First-principles data

- BiInSb6Te12 (Pm): PBE+D3(BJ) mixing energy relative to BiSb3Te6 and InSb3Te6 in the R3m structure 2.248 meV per atom